{"compound": "HfTiSiGe", "space_group": "No. 11", "method": "MACE-MPA-0 (machine-learned potential)", "bulk modulus [GPa]": 148}
{"compound": "Hf5NbRu4", "space_group": "P4/mmm", "system": "(101) surface, 12.6 Å film", "method": "r²SCAN", "nearest-neighbor distance averaged over all atoms [Å]": 2.718, "slab thickness between the outermost nuclei [Å]": 11.95, "shortest interatomic contact [Å]": 2.560}
{"compound": "ZnGeN₂", "space_group": "No. 160", "system": "neutral N monovacancy (V_N) (next to 3 Ge and 1 Zn), 28-site supercell", "method": "LAK", "calculated maximum bandgap in the neighbourhood of the Fermi energy [eV]": 0.928, "calculated HOMO-LUMO energy gap ΔEHL [eV]": 0.000, "experimental value": "undoped ZnGeN2 (Pna21): band gap = 3.4 eV (direct)"}
{"compound": "SrMgGe", "space_group": "No. 62", "method": "optB86b-vdW", "calculated HOMO-LUMO energy gap ΔEHL [eV]": 0.099}
{"compound": "ordered CrSn₀.₅Si₁.₅", "space_group": "No. 5", "method": "GGA-PBEsol", "remark": "doubtful: the cell and its end members may not have kept one structure", "E_mix (ref. CrSi₂ and CrSn₂, both Fddd) [meV atom⁻¹]": 202.2}
{"compound": "TaMo₄CN₄", "space_group": "No. 156", "method": "HSE", "average DOS within approximately ±0.4 eV of the Fermi level [states/eV per atom]": 0.321}
{"compound": "In₄HgSe₃", "space_group": "No. 31", "method": "GGA-PBEsol", "average DOS within approximately ±0.4 eV of the Fermi level [states/eV per atom]": 0.097}
{"compound": "CaFeNiSi₂", "space_group": "No. 119", "system": "Fe-site Cr (Cr_Fe), site fraction 1/5", "method": "HSE", "remark": "doubtful", "ΔE_sub [eV]": -3.01}